DFT results

Formula  Symmetry  Theory  Density [g/cm³]
TmAgF4  Cmcm  DFT-r2SCAN  7.75